Computed values

NiWO4 (P2/c), Al substituting for Ni, 1 in 4
functional: AM05
remark: not the ground state
total spin moment per cell: 5 μB
largest single-site spin moment (m_max): 1.351 μB

B-type O₃Y₂, Ge substitutional on O (site 3 of 5), 1 in 27
functional: r2SCAN+D3(BJ)-ATM
total spin moment per cell: 2 μB
largest single-site spin moment (m_max): 0.750 μB